Computed values

1. tetragonal Ti3Ge(100)/orthorhombic AlInN2(010) [wurtzite (10-10)] junction: r2SCAN+rVV10 (remark: this method failed a lab check: work of separation) work of separation 3.38 J/m²
2. monolayer GeSe on PtTe: r2SCAN+rVV10 unrelaxed work of separation 0.379 J/m², spacing 3.314 Å, work function of the contact 4.775 eV, change of vacuum level on adding the sheet -0.026 eV